Within HSE06 hybrid DFT, interstitial C near the interface between nitrided SiO2 and the polar faces of 4H-SiC (0.6 Å into the amorphous SiO2 from interface 2, the C face, (000-1), of 4H-SiC against nitrided SiO2, bonded to 1 C + 3 Si at charge +2, bonded to 1 C + 2 Si at charge -4) (remark: one site in one model; one charge is only metastable; includes a wider rearrangement of the stack; the defect moves or rebonds away from this site; this method missed its lab check) is found to have a Fermi level above the 4H-SiC VBM at which charge states 0 and -1 have equal formation energy of 3.18 eV, an energy of the 4H-SiC CBM above the 0/-1 transition level of -0.05 eV, a 0/-1 CTL referenced to the VBM of amorphous SiO2 of 5.46 eV and an energy from the 0/-1 transition level up to the amorphous SiO2 CBM of 2.01 eV.